{"formula": "trigonal SnSi5", "sg": "P31m, No. 157", "case": "Si_Sn[0], in the silicon-rich limit, using a cell of 36 atoms", "xc": "PBE", "formation energy [eV]": 0.25}
{"formula": "trigonal Ga5AlN6", "sg": "P31m, No. 157", "case": "V_N[0] (site 3 of 3), pure-element reservoirs, 36-atom supercell", "xc": "MACE-MPA-0 (machine-learned potential)", "formation energy [eV]": 3.97}
{"formula": "WMoAl10", "sg": "P312", "case": "neutral Al vacancy (site 3 of 5), 48-atom cell, from the pure elements", "xc": "PBE", "remark": "doubtful: it includes the strain energy of another functional's geometry", "formation energy [eV]": 1.89}
{"formula": "trigonal In3AsSb2", "sg": "P-3m1, No. 164", "case": "In_i[0], pure-element reservoirs, 24-atom supercell", "xc": "PBEsol", "formation energy [eV]": 0.78}